Relaxed structures from a DFT study of interstitial H near the interface of amorphous La2O3 on amorphous SiO2

They can include metastable forms and reference structures, such as a clean host or a free molecule. Learned potentials proposed many of the starting structures, and made any amorphous part.

A periodic cell (HLa36O124Si35, net moment 1 μB), relaxed in HSE06:
196
Lattice="11 0 0 0 11 0 0 0 26.0342" pbc="T T T"
Si 1.352 3.877 0.085
La 4.875 10.454 0.061
O 5.688 8.12 0.261
O 0.954 8.181 0.317
La 1.312 0.855 0.474
O 7.387 10.823 0.567
O 9.948 0.42 0.833
La 8.714 3.008 0.803
O 0.107 3.234 0.889
O 2.718 3.339 0.851
La 10.316 6.47 0.942
O 3.001 10.455 1.089
La 2.788 7.04 1.41
O 6.076 3.317 1.547
O 8.804 4.962 2.227
O 5.367 10.604 2.416
La 7.227 9.023 2.451
O 0.896 6.166 2.611
O 9.476 8.265 2.577
La 6.466 5.366 2.778
O 1.261 0.853 2.926
O 8.565 2.043 2.865
O 4.098 5.736 2.932
La 10.043 0.029 3.291
La 2.729 3.854 3.331
La 6.304 1.59 3.38
O 2.758 8.311 3.393
La 3.139 10.607 3.459
O 6.363 7.522 3.984
O 3.989 2.179 4.088
La 9.588 3.901 4.27
La 0.133 7.552 4.276
O 7.889 10.266 4.345
O 6.915 4.123 4.532
O 0.99 3.661 4.844
O 0.261 9.802 4.94
O 10.128 1.637 5.023
La 3.978 7.146 4.965
O 3.564 4.917 5.598
La 1.268 1.502 5.71
O 6.348 1.514 5.678
O 10.024 5.75 5.671
La 7.372 8.537 6.006
O 2.958 10.667 5.99
O 1.773 7.341 6.111
La 5.344 3.525 6.185
La 8.43 1.005 6.392
La 1.433 5.086 6.759
O 5.223 8.171 6.831
La 1.233 9.422 7.097
O 8.729 3.095 7.507
O 8.95 7.998 7.575
O 7.293 10.316 7.584
O 1.49 2.713 7.678
La 4.789 10.497 7.651
O 10.517 0.125 7.763
La 8.851 5.671 7.868
O 6.294 4.965 8.054
O 5.004 1.992 8.23
O 10.95 5.183 8.625
O 2.772 9.93 8.697
O 2.944 5.269 8.851
La 4.844 6.719 9.048
La 10.529 2.733 9.097
La 9.078 9.872 9.073
La 7.013 2.928 9.208
La 3.155 2.814 9.349
O 5.2 9.083 9.798
O 8.799 1.324 9.961
O 8.604 4.388 10.106
H 10.348 7.78 10.09
O 0.085 8.401 10.278
La 1.289 5.852 10.483
O 1.157 3.507 10.692
La 3.041 9.773 10.888
O 2.74 1.131 10.957
O 6.065 6.489 11.119
O 3.2 7.2 11.088
O 8.545 9.896 11.444
O 6.519 2.391 11.512
O 4.147 3.765 11.499
La 6.487 8.749 11.637
La 8.083 5.354 12.023
La 8.528 1.175 12.184
Si 5.388 3.154 12.368
O 5.015 10.503 12.39
La 2.033 2.502 12.566
O 10.68 6.248 12.651
La 10.181 8.718 12.666
La 4.295 6.057 12.768
O 0.008 1.423 12.962
O 1.508 9.604 12.98
O 6.007 4.415 13.149
O 1.941 5.006 13.135
O 8.852 3.381 13.226
O 4.642 2.047 13.352
O 8.21 7.606 13.419
Si 4.788 0.442 13.654
Si 0.593 5.588 13.815
O 5.705 7.688 13.857
O 9.508 10.655 13.997
O 3.324 0.139 14.3
Si 10.605 0.755 14.393
Si 2.043 10.133 14.396
Si 7.122 7.733 14.621
O 6.074 0.326 14.658
Si 9.473 3.479 14.698
O 10.784 4.458 14.667
O 0.995 6.774 14.905
O 0.899 0.055 15.126
O 9.961 2.016 15.247
O 2.541 8.854 15.276
O 3.564 6.319 15.411
O 7.321 9.128 15.438
O 8.321 4.088 15.691
O 7.405 6.57 15.719
Si 2.268 7.334 15.713
Si 6.693 10.518 15.923
O 5.676 4.723 16.207
Si 7.273 5.113 16.374
Si 4.268 5.392 16.604
O 7.812 0.405 16.689
O 5.463 10.254 16.938
O 3.143 4.288 16.974
O 2.124 7.345 17.326
O 0.995 2.871 17.738
O 4.501 6.402 17.846
Si 8.302 1.151 18.029
O 7.64 5.153 17.967
O 9.91 1.333 18.111
O 7.592 2.594 18.201
Si 2.404 3.513 18.186
Si 3.353 7.42 18.393
O 3.934 8.896 18.544
Si 5.201 9.873 18.475
O 3.423 2.349 18.632
Si 10.777 2.539 18.759
O 9.794 3.822 18.919
Si 8.175 3.941 18.897
O 6.536 9.153 19.086
O 4.846 0.214 19.306
O 7.878 0.342 19.347
O 1.987 4.508 19.402
Si 3.779 1.302 19.806
O 2.858 6.921 19.819
Si 7.623 9.92 20.019
O 0.384 2.159 20.219
O 9.065 9.212 20.245
O 2.445 0.536 20.297
O 7.668 4.075 20.425
Si 2.517 5.525 20.537
O 4.413 2.182 21.01
Si 1.116 1.008 21.103
O 3.855 4.834 21.106
O 0.343 8.211 21.203
O 0.061 10.803 21.195
Si 10.272 9.411 21.332
O 6.862 10.163 21.413
O 1.495 5.936 21.733
Si 4.412 3.543 21.875
Si 7.473 3.833 22.004
Si 1.353 7.488 22.245
O 2.876 8.095 22.228
O 5.895 3.881 22.366
O 1.646 1.556 22.532
O 8.018 2.381 22.504
O 8.162 5.012 22.844
O 9.558 9.4 22.767
Si 6.317 10.104 22.895
O 4.764 9.697 23.069
O 3.525 3.327 23.213
Si 3.877 8.385 23.442
O 6.386 0.558 23.594
O 0.846 7.776 23.746
O 7.174 9.033 23.742
Si 2.468 2.192 23.783
O 4.901 7.205 23.82
Si 7.556 1.667 23.898
O 8.994 7.138 24.043
Si 8.753 8.711 23.956
Si 8.306 5.688 24.305
O 8.8 0.873 24.582
O 1.374 2.992 24.688
O 3.37 1.327 24.803
O 3.048 8.707 24.808
O 0.953 10.341 24.757
O 6.977 2.715 24.945
Si 1.344 8.831 24.943
O 6.855 5.976 25.007
Si 5.51 6.848 25.307
O 9.194 4.919 25.359
O 9.175 9.325 25.383
La 4.856 3.52 25.729
Si 8.824 10.845 25.884
O 1.346 5.454 25.98
O 4.529 5.794 26.027

A periodic cell (HLa36O124Si35, net moment 1 μB), relaxed in HSE06:
196
Lattice="11 0 0 0 11 0 0 0 26.0342" pbc="T T T"
Si 1.303 3.931 0.078
La 4.907 10.459 0.117
O 5.575 8.126 0.243
O 0.891 8.222 0.272
La 1.307 0.891 0.423
O 7.376 10.794 0.582
O 9.922 0.473 0.827
La 8.672 3.055 0.837
O 0.039 3.292 0.853
O 2.656 3.412 0.879
La 10.277 6.506 0.944
O 2.99 10.457 1.088
La 2.771 7.145 1.31
O 5.935 3.41 1.564
O 8.735 4.981 2.266
O 9.527 8.302 2.497
O 5.354 10.696 2.479
O 0.905 6.201 2.591
La 7.304 9.148 2.622
O 1.205 0.967 2.803
La 6.362 5.489 2.752
O 8.399 2.024 2.889
O 4.049 5.896 2.898
La 10.069 0.21 3.255
La 2.611 4.142 3.344
O 2.592 8.367 3.311
La 6.14 1.786 3.38
La 3.042 10.617 3.455
O 6.354 7.592 3.994
La 0.297 7.783 4.142
O 3.559 2.274 4.342
La 9.371 4.102 4.383
O 6.711 4.126 4.459
O 8.173 10.081 4.541
O 0.859 3.991 4.907
O 0.626 10.093 4.854
O 10.132 1.818 4.964
La 4.01 7.409 5.013
La 1.318 1.756 5.487
O 6.332 1.536 5.626
O 3.638 5.122 5.611
O 9.26 6.099 5.651
O 3.509 9.931 5.831
O 1.692 7.421 6.021
La 7.621 8.187 6.104
La 8.423 0.916 6.291
La 5.282 3.573 6.273
La 1.639 5.202 6.89
O 5.463 7.907 6.942
La 1.516 9.617 7.023
O 1.632 2.669 7.543
O 8.756 3.004 7.537
O 7.473 10.227 7.544
La 5.042 10.358 7.617
O 10.586 0.178 7.731
La 8.842 5.545 8.001
O 6.353 4.841 8.07
O 5.164 1.918 8.238
O 8.745 7.815 8.167
O 0.011 4.984 8.611
O 2.912 10.72 8.612
O 3.078 5.096 8.818
La 10.639 2.531 8.92
La 4.916 6.593 9.039
La 9.232 9.876 9.124
La 3.159 2.249 9.309
La 7.067 2.838 9.26
H 0.611 8.316 9.786
O 5.086 9.033 9.764
O 8.905 1.268 10.018
O 8.531 4.454 10.21
La 1.466 5.557 10.446
O 0.268 8.907 10.491
O 1.235 3.249 10.63
La 2.924 9.69 10.774
O 6.202 6.502 11.142
O 3.276 7.023 11.127
O 2.767 0.931 11.172
O 4.161 3.608 11.448
O 8.546 9.748 11.442
O 6.531 2.207 11.542
La 6.416 8.754 11.643
La 8.589 1.1 12.214
La 8.071 5.277 12.163
Si 5.387 3.018 12.338
O 4.896 10.363 12.435
La 2.058 2.424 12.613
O 10.679 6.223 12.588
La 10.279 8.721 12.725
La 4.336 5.977 12.786
O 0.023 1.376 13.032
O 6.017 4.297 13.1
O 1.92 4.932 13.092
O 1.567 9.573 13.058
O 8.831 3.272 13.281
O 4.643 1.957 13.37
O 8.244 7.589 13.398
Si 4.771 0.351 13.676
Si 0.58 5.553 13.758
O 5.739 7.63 13.866
O 9.54 10.607 14.054
O 3.363 0.101 14.448
Si 10.635 0.712 14.463
Si 2.083 10.097 14.475
O 6.122 0.229 14.603
O 10.755 4.447 14.631
Si 7.165 7.699 14.61
Si 9.484 3.42 14.735
O 1 6.747 14.837
O 0.92 0.007 15.2
O 10.008 1.984 15.315
O 2.554 8.803 15.348
O 3.553 6.256 15.386
O 7.355 9.07 15.469
O 8.332 4.032 15.725
O 7.462 6.508 15.678
Si 2.257 7.27 15.7
Si 6.725 10.478 15.909
O 5.684 4.702 16.182
Si 7.282 5.078 16.375
Si 4.268 5.352 16.59
O 7.83 0.401 16.658
O 5.494 10.251 16.931
O 3.151 4.242 16.965
O 2.096 7.232 17.312
O 0.965 2.872 17.731
O 4.5 6.375 17.821
Si 8.281 1.139 18.018
O 7.618 5.14 17.972
O 9.887 1.317 18.14
O 7.573 2.583 18.199
Si 2.379 3.504 18.18
Si 3.34 7.387 18.357
O 3.895 8.879 18.448
Si 5.168 9.854 18.45
O 3.376 2.331 18.648
Si 10.755 2.535 18.761
O 9.771 3.816 18.922
Si 8.152 3.928 18.904
O 6.473 9.123 19.114
O 4.79 0.184 19.289
O 7.812 0.319 19.31
O 1.964 4.529 19.372
Si 3.744 1.28 19.813
O 2.877 6.928 19.805
Si 7.569 9.912 20.018
O 0.376 2.17 20.218
O 9.017 9.214 20.229
O 2.416 0.52 20.325
O 7.645 4.066 20.43
Si 2.507 5.533 20.513
O 4.4 2.163 21.005
Si 1.081 1.009 21.11
O 3.84 4.82 21.065
O 0.302 8.221 21.163
O 0.012 10.814 21.183
Si 10.227 9.417 21.311
O 6.835 10.194 21.419
O 1.488 5.959 21.706
Si 4.389 3.537 21.852
Si 7.443 3.848 22.012
Si 1.322 7.513 22.207
O 2.833 8.148 22.192
O 5.862 3.882 22.364
O 1.595 1.57 22.54
O 7.991 2.408 22.537
O 9.514 9.404 22.744
O 8.117 5.039 22.846
Si 6.279 10.14 22.899
O 4.723 9.739 23.056
O 3.48 3.349 23.177
Si 3.832 8.427 23.413
O 6.343 0.593 23.603
O 0.798 7.8 23.702
Si 2.428 2.227 23.77
O 4.86 7.242 23.769
O 7.137 9.078 23.759
Si 7.514 1.694 23.924
O 8.94 7.164 24.046
Si 8.717 8.739 23.951
Si 8.246 5.719 24.309
O 8.758 0.893 24.594
O 1.351 3.044 24.68
O 0.92 10.375 24.708
O 3.333 1.381 24.803
O 2.993 8.715 24.779
Si 1.29 8.86 24.895
O 6.932 2.727 24.987
O 6.79 6.007 24.994
Si 5.437 6.87 25.264
O 9.117 4.952 25.379
O 9.18 9.358 25.362
La 4.773 3.544 25.702
Si 8.805 10.86 25.888
O 1.297 5.507 25.956
O 4.439 5.811 25.952

A periodic cell (HLa36O124Si35, charge -1), relaxed in HSE06:
196
Lattice="11 0 0 0 11 0 0 0 26.0342" pbc="T T T"
Si 1.311 3.875 0.079
La 4.88 10.405 0.118
O 5.64 8.07 0.25
O 0.956 8.161 0.329
La 1.288 0.859 0.47
O 7.371 10.779 0.587
O 9.935 0.38 0.841
La 8.664 2.992 0.797
O 0.059 3.23 0.867
O 2.67 3.349 0.864
La 10.285 6.46 0.952
O 2.99 10.495 1.086
La 2.774 6.934 1.395
O 6.102 3.263 1.56
O 8.765 4.949 2.208
La 7.232 8.967 2.518
O 5.359 10.54 2.458
O 0.859 6.085 2.61
O 9.485 8.259 2.558
O 1.236 0.904 2.89
O 8.588 2.023 2.851
La 6.469 5.279 2.856
O 4.098 5.66 2.911
La 10.048 0.031 3.318
O 2.745 8.255 3.334
La 2.719 3.758 3.387
La 6.337 1.49 3.475
La 3.067 10.592 3.473
O 4.077 2.148 4.04
O 6.382 7.454 4.042
La 9.65 3.869 4.22
La 0.193 7.572 4.253
O 7.879 10.25 4.357
O 6.995 4.014 4.587
O 1.005 3.561 4.939
La 3.986 7.129 4.932
O 0.397 9.821 4.89
O 10.065 1.621 5.071
O 3.587 4.881 5.587
O 9.999 5.753 5.607
O 6.276 1.39 5.808
La 1.132 1.42 5.921
O 3.098 10.56 5.9
O 1.804 7.297 6.009
La 7.313 8.557 6.123
La 5.361 3.519 6.231
La 8.431 1.013 6.542
La 1.472 5.076 6.795
O 5.176 8.171 6.84
La 1.487 9.403 7.108
O 8.676 3.104 7.591
La 4.845 10.683 7.623
O 10.583 10.988 7.599
La 8.792 5.612 7.709
O 7.336 10.309 7.67
O 1.34 2.755 7.779
O 8.761 7.897 7.793
O 6.311 4.977 7.984
O 5.013 2.108 8.278
O 10.906 5.283 8.594
O 2.749 10.752 8.625
O 2.951 5.201 8.839
H 2.361 7.923 8.816
La 4.693 6.797 9.005
La 9.321 9.779 9.134
La 6.966 3.037 9.27
La 10.485 2.963 9.303
La 3.048 2.686 9.411
O 4.963 9.164 9.755
O 8.852 1.374 10.001
O 8.582 4.536 10.137
La 1.279 6.129 10.348
O 0.09 8.716 10.492
La 2.769 9.829 10.719
O 1.142 3.688 10.772
O 2.592 1.191 11.124
O 6.139 6.583 11.066
O 3.236 7.199 11.182
O 8.413 9.814 11.371
O 6.47 2.356 11.538
O 4.126 3.762 11.512
La 6.285 8.849 11.595
La 8.007 5.388 12.105
La 8.469 1.126 12.169
Si 5.35 3.145 12.385
O 4.831 10.528 12.407
La 1.957 2.634 12.648
O 10.715 6.313 12.609
La 10.266 8.78 12.601
La 4.255 6.066 12.791
O 10.943 1.485 12.955
O 1.542 9.675 13.03
O 6.002 4.42 13.131
O 8.781 3.374 13.208
O 1.969 5.074 13.268
O 8.197 7.596 13.347
O 4.606 2.081 13.409
Si 4.714 0.466 13.682
Si 0.571 5.655 13.815
O 5.691 7.705 13.851
O 9.469 10.701 13.977
Si 10.56 0.804 14.38
O 3.319 0.19 14.466
Si 2.024 10.201 14.454
O 6.066 0.313 14.611
O 10.711 4.51 14.608
Si 7.133 7.753 14.563
Si 9.422 3.503 14.667
O 0.917 6.828 14.947
O 0.851 0.13 15.137
O 9.926 2.062 15.253
O 3.513 6.391 15.432
O 2.456 8.916 15.366
O 7.346 9.14 15.392
O 8.272 4.11 15.667
O 7.415 6.597 15.682
Si 2.199 7.382 15.747
Si 6.694 10.518 15.878
O 5.64 4.79 16.181
Si 7.245 5.151 16.35
Si 4.23 5.445 16.595
O 7.8 0.414 16.659
O 5.473 10.237 16.906
O 3.119 4.321 16.958
O 2.075 7.35 17.367
O 0.98 2.891 17.729
O 7.608 5.166 17.949
O 4.472 6.427 17.857
Si 8.286 1.16 17.997
O 9.895 1.342 18.097
O 7.575 2.603 18.165
Si 2.384 3.548 18.173
Si 3.325 7.444 18.405
Si 5.186 9.888 18.444
O 3.909 8.922 18.53
O 3.409 2.39 18.624
Si 10.757 2.552 18.741
O 9.773 3.836 18.889
Si 8.152 3.948 18.869
O 6.509 9.168 19.084
O 4.825 0.242 19.255
O 7.856 0.355 19.318
O 1.962 4.548 19.384
Si 3.763 1.323 19.781
O 2.859 6.947 19.842
Si 7.599 9.941 20.009
O 0.36 2.173 20.206
O 9.042 9.233 20.237
O 2.426 0.557 20.266
O 7.657 4.053 20.404
Si 2.5 5.543 20.536
O 4.398 2.183 20.997
Si 1.101 1.022 21.086
O 3.831 4.83 21.093
O 0.308 8.214 21.209
O 0.052 10.81 21.175
Si 10.249 9.426 21.326
O 6.843 10.196 21.402
O 1.472 5.945 21.729
Si 4.396 3.543 21.867
Si 7.462 3.813 21.987
O 2.837 8.113 22.225
O 5.883 3.881 22.335
Si 1.322 7.494 22.252
O 1.633 1.564 22.515
O 7.995 2.358 22.495
O 8.164 4.987 22.82
O 9.533 9.431 22.759
Si 6.29 10.106 22.884
O 4.739 9.695 23.034
O 3.508 3.332 23.2
Si 3.851 8.392 23.433
O 6.359 0.551 23.597
O 7.15 9.028 23.716
Si 2.452 2.199 23.777
O 4.871 7.205 23.79
O 0.821 7.769 23.755
Si 7.531 1.656 23.899
Si 8.729 8.707 23.933
O 8.973 7.134 23.972
Si 8.292 5.686 24.276
O 8.765 0.86 24.603
O 1.352 2.994 24.677
O 3.352 1.339 24.795
O 3.032 8.707 24.803
O 0.926 10.325 24.76
O 6.948 2.717 24.926
O 6.84 5.982 24.957
Si 1.329 8.82 24.957
O 9.172 4.929 25.344
Si 5.479 6.816 25.273
O 9.148 9.3 25.368
La 4.827 3.46 25.784
Si 8.803 10.814 25.899
O 1.302 5.448 25.951
O 4.5 5.738 25.957

A periodic cell (HLa72O248Si70, charge +1), relaxed in HSE06:
391
Lattice="11 11 0 -11 11 0 0 0 26.0342" pbc="T T T"
La -6.058 10.463 0.016
O 4.565 16.788 0.01
Si 1.35 3.902 0.075
La 4.897 10.483 0.077
Si 1.367 14.857 0.079
O -5.306 8.128 0.263
O 5.65 8.143 0.255
O 0.947 8.222 0.26
O 0.958 19.168 0.327
O -3.588 10.777 0.549
La 1.329 11.833 0.471
La -9.653 11.867 0.457
O 7.409 10.853 0.598
La -2.266 3.042 0.814
O 2.728 3.373 0.831
O -1.039 11.422 0.831
La -2.276 13.978 0.781
O 0.126 3.256 0.914
La -0.642 6.499 0.905
O 9.971 11.443 0.852
O 0.106 14.23 0.876
O 2.727 14.332 0.866
La -0.682 17.433 0.893
O 3.001 10.38 1.103
O -7.931 10.494 1.051
La 2.828 7.248 1.382
La 2.796 18.005 1.383
O 6.122 14.333 1.56
O -5.002 14.427 1.559
O -2.163 5.01 2.235
O -2.176 15.901 2.207
O -5.578 10.678 2.426
O 5.371 10.666 2.428
La -3.752 9.073 2.545
La 7.257 9.067 2.492
O -1.607 19.088 2.504
O 0.978 6.256 2.57
O -1.466 8.386 2.589
O 0.917 17.126 2.587
La -4.52 5.387 2.786
La -4.485 16.464 2.767
O 4.158 5.906 2.904
O -9.702 11.792 2.928
O 1.262 11.887 2.928
O -2.514 13.007 2.866
O 8.611 13.097 2.916
O 4.114 16.724 2.945
La 2.732 4.111 3.243
O -8.173 8.31 3.343
La -0.94 11.014 3.288
La 10.086 11.12 3.314
La -4.785 12.748 3.331
La 2.733 14.862 3.346
O 2.746 8.398 3.429
La -7.792 10.553 3.393
La 6.345 12.622 3.419
La 3.165 10.686 3.48
O -4.62 7.533 4.034
O 6.389 7.585 4.054
O 4.025 13.196 4.099
La 0.176 7.606 4.249
O -7.221 13.339 4.216
La -1.408 14.884 4.221
La 0.046 18.486 4.23
La -1.398 3.955 4.274
O 7.931 10.296 4.353
O -4.078 4.145 4.545
O -3.041 10.164 4.5
O -4.144 15.158 4.5
O 1.006 3.887 4.769
O 0.969 14.685 4.857
O 0.078 20.685 4.926
O -0.705 1.707 5.046
La -7.02 7.14 4.961
La 4.025 7.253 4.971
O 0.292 9.851 4.955
O -0.895 12.653 5.014
La 1.55 1.708 5.489
O 3.592 5.06 5.599
O -4.705 12.562 5.6
O 3.557 15.923 5.61
O -1.094 16.772 5.621
O -1.083 5.885 5.66
La 1.23 12.532 5.732
O 6.425 12.534 5.731
O -8.032 10.673 5.907
O 3.002 10.722 6.012
O 1.775 7.412 6.134
La -3.59 8.442 6.106
La 7.411 8.555 6.088
O 1.74 18.358 6.056
La 5.355 14.522 6.203
La -5.705 14.575 6.183
La -2.652 11.992 6.313
La 8.54 11.972 6.389
La 1.47 5.175 6.779
La 1.441 16.125 6.766
O -5.76 8.151 6.861
O 5.263 8.223 6.879
La 1.251 20.51 6.961
La 1.3 9.491 7.085
O 1.621 2.754 7.58
O -2.212 3.056 7.57
O -3.695 10.316 7.576
O 7.394 10.34 7.605
O -2.315 14.05 7.557
La -6.213 10.468 7.688
La 4.854 10.558 7.691
O 1.496 13.751 7.688
La -2.177 5.578 7.845
O -0.466 11.188 7.784
La -2.217 16.58 7.788
O -2.224 18.879 7.842
O 10.538 11.162 7.859
O -4.729 4.926 8.036
O -2.198 7.912 7.971
O -4.748 15.949 8.055
O -5.955 12.98 8.238
O 5.016 13.01 8.288
O -0.051 5.181 8.618
O -8.24 9.885 8.627
O -0.099 16.182 8.586
O 2.808 9.95 8.711
O 2.899 16.361 8.835
O 2.948 5.312 8.851
La -0.355 2.576 8.995
La -6.169 6.746 9.052
La 4.846 6.773 9.054
La -1.928 9.988 9.101
La -0.451 13.734 9.096
La 9.266 9.771 9.175
La -3.997 13.941 9.246
La 7.053 13.909 9.244
La -7.804 13.836 9.33
La 3.158 13.914 9.358
H -0.647 7.756 9.617
O -5.839 9.11 9.787
O 5.202 9.137 9.826
O -2.545 4.586 10.121
O -2.179 12.348 10.051
O 8.894 12.371 10.052
O -2.463 15.513 10.13
O -0.119 8.245 10.266
La 1.157 17.013 10.432
La 1.266 5.833 10.477
O 0.124 19.515 10.534
O 1.156 3.505 10.642
O 1.125 14.594 10.687
La -8.198 9.739 10.848
La 3.057 9.849 10.893
O -8.349 12.134 10.871
O 2.703 12.194 10.931
O 6.135 6.548 11.103
O -4.914 6.581 11.127
O 3.212 7.223 11.094
O 3.169 18.225 11.099
O -2.511 9.808 11.431
O 8.51 9.807 11.421
O -6.855 14.763 11.489
O 4.144 14.796 11.505
O -4.501 13.36 11.554
O 6.523 13.422 11.551
La -4.668 8.835 11.685
La 6.439 8.807 11.699
La -3.01 5.322 12.12
La -2.966 16.314 12.12
La -2.5 12.155 12.245
La 8.537 12.151 12.222
O -6.189 10.487 12.445
O 4.981 10.553 12.401
Si -5.642 14.136 12.384
Si 5.367 14.17 12.386
La 1.998 2.498 12.52
La 1.981 13.565 12.543
O -0.384 6.255 12.64
O -0.353 17.214 12.64
La -0.703 19.724 12.646
La -0.84 8.71 12.681
La 4.27 6.07 12.756
La 4.229 17.08 12.775
O 0.013 1.448 13.019
O 1.47 9.619 12.959
O -0.004 12.418 12.985
O 1.892 5.022 13.081
O -9.452 9.694 13.061
O -2.178 3.358 13.241
O -5.019 15.405 13.154
O 5.968 15.441 13.174
O 1.935 16.028 13.164
O -2.177 14.342 13.261
O -2.835 7.613 13.39
O -6.419 13.049 13.361
O 4.61 13.078 13.372
O -2.808 18.577 13.352
Si -6.282 11.448 13.71
Si 4.755 11.476 13.68
Si 0.551 5.593 13.789
Si 0.569 16.588 13.818
O -5.336 7.689 13.883
O 5.698 7.658 13.869
O -1.5 10.641 13.996
O 9.502 10.678 13.993
O 3.286 11.154 14.3
Si -0.409 0.767 14.44
Si 2.022 10.127 14.381
Si -0.4 11.74 14.41
Si -8.962 10.178 14.505
O -7.681 11.188 14.492
Si -3.905 7.742 14.618
Si 7.141 7.719 14.59
O -4.918 11.325 14.616
Si -1.549 3.478 14.711
O -0.242 4.463 14.65
O 6.04 11.333 14.675
Si -1.532 14.458 14.726
O -0.226 15.438 14.661
O 0.969 6.782 14.869
O 0.951 17.792 14.898
O 0.874 11.014 15.143
O 2.549 8.834 15.22
O -10.141 11.07 15.212
O -1.068 2.028 15.283
O -1.045 12.994 15.271
O 3.535 6.293 15.378
O -8.504 8.863 15.352
O -3.687 9.141 15.421
O 7.335 9.134 15.371
O 3.52 17.325 15.413
O -2.706 4.106 15.682
O -3.599 6.58 15.71
Si 2.252 7.324 15.68
O -2.68 15.08 15.71
O -3.551 17.567 15.695
Si 2.221 18.331 15.739
Si -4.317 10.532 15.911
Si 6.701 10.505 15.91
O -5.317 15.748 16.191
O 5.654 15.743 16.191
Si -3.751 5.127 16.375
Si -3.721 16.125 16.38
Si 4.263 5.396 16.585
Si 4.239 16.395 16.597
O -3.203 11.421 16.684
O 7.821 11.402 16.659
O 5.5 10.202 16.944
O -5.556 10.275 16.914
O 3.154 4.284 16.971
O 3.121 15.282 16.961
O 2.11 7.356 17.291
O 2.085 18.304 17.353
O 0.992 2.873 17.72
O 4.493 6.432 17.805
O 0.976 13.875 17.752
O 4.48 17.397 17.842
O -3.383 5.151 17.965
Si 8.303 12.146 18.005
Si -2.719 12.161 18.035
O -3.365 16.165 17.973
O -1.09 1.329 18.096
O -1.111 12.338 18.133
Si 2.403 3.506 18.175
O -3.425 13.607 18.203
O 7.59 13.587 18.186
Si 2.388 14.521 18.187
Si 3.338 7.435 18.363
Si -5.819 9.873 18.449
Si 3.334 18.412 18.398
O -7.085 8.893 18.506
O 3.912 8.911 18.532
Si 5.199 9.865 18.484
O -7.586 13.335 18.62
O 3.416 13.364 18.635
Si -0.228 2.54 18.739
Si -0.238 13.542 18.779
O -1.211 3.825 18.888
Si -2.83 3.936 18.885
O -1.223 14.824 18.943
Si -2.841 14.949 18.909
O -4.476 9.152 19.043
O 6.507 9.138 19.145
O -6.175 11.2 19.302
O 4.845 11.225 19.28
O -3.162 11.35 19.347
O 7.874 11.319 19.307
O 1.986 4.499 19.393
O 1.981 15.529 19.396
O 2.845 6.921 19.782
Si -7.238 12.293 19.802
Si 3.778 12.306 19.796
O 2.878 17.926 19.84
Si -3.393 9.909 19.991
Si 7.62 9.925 20.031
O 0.371 2.162 20.203
O -1.937 9.223 20.199
O 0.383 13.166 20.235
O 9.056 9.207 20.26
O -8.572 11.534 20.3
O 2.445 11.535 20.28
O -3.321 4.065 20.418
O -3.363 15.081 20.432
Si 2.523 5.528 20.512
Si 2.513 16.527 20.546
O -6.604 13.182 21.002
O 4.416 13.172 21.009
O 3.874 4.846 21.069
Si -9.905 12.014 21.098
Si 1.123 12.004 21.101
O 3.834 15.815 21.127
O 0.345 8.213 21.15
O 0.063 10.803 21.181
O 0.351 19.223 21.208
O 0.037 21.812 21.204
Si -0.73 9.41 21.288
Si -0.735 20.41 21.341
O -4.158 10.104 21.392
O 6.898 10.237 21.432
O 1.513 5.949 21.715
O 1.487 16.942 21.737
Si -6.606 14.549 21.857
Si 4.417 14.528 21.881
Si -3.519 3.833 21.998
Si -3.552 14.851 22.013
Si 1.363 7.508 22.197
O 2.883 8.126 22.183
O 2.879 19.093 22.242
Si 1.352 18.493 22.252
O -5.13 14.864 22.386
O 5.902 14.882 22.354
O 1.674 12.535 22.531
O -9.383 12.571 22.526
O -2.98 13.416 22.533
O 8.026 13.384 22.51
O -1.451 9.387 22.72
O -2.831 5.012 22.842
O -2.893 16.059 22.84
O -1.439 20.377 22.782
Si -4.672 10.078 22.885
Si 6.324 10.145 22.901
O 4.767 9.74 23.029
O -6.225 9.687 23.104
O 3.557 14.291 23.235
O -7.522 14.367 23.18
Si 3.883 8.425 23.397
Si -7.12 8.371 23.457
O -4.59 11.541 23.564
O 6.39 11.585 23.633
O 0.845 7.813 23.693
O -3.809 9.022 23.744
O -6.093 7.191 23.83
O 4.918 7.255 23.781
O 7.168 9.066 23.754
Si -8.553 13.217 23.765
Si 2.493 13.157 23.791
O 0.84 18.776 23.754
Si -2.225 8.704 23.931
Si -3.447 12.664 23.904
Si 7.569 12.691 23.913
O -1.979 7.133 24.034
Si -2.258 19.727 23.98
O -2.05 18.149 24.118
Si -2.676 5.688 24.301
Si -2.748 16.695 24.318
O -2.192 11.887 24.591
O 8.815 11.904 24.605
O 1.355 3.003 24.688
O 0.96 10.382 24.715
O 1.395 13.951 24.698
O -7.951 8.685 24.823
O 3.045 8.736 24.762
O -10.034 10.337 24.778
O 3.388 12.296 24.827
O -7.631 12.362 24.773
Si 1.343 8.866 24.882
O -4.118 5.988 25.014
O -4.057 13.671 24.977
O 7 13.751 24.954
O -4.203 16.959 25.029
Si 1.348 19.822 24.953
Si -5.467 6.852 25.314
Si 5.467 6.881 25.286
O -1.773 9.33 25.343
O -1.861 15.888 25.344
O -1.783 4.925 25.359
O 9.181 9.357 25.394
La 4.879 14.521 25.746
La -6.165 14.593 25.681
Si -2.151 10.83 25.872
Si 8.841 10.873 25.903
O 1.364 16.43 25.941
O 1.331 5.477 25.964
O 4.438 5.857 25.973
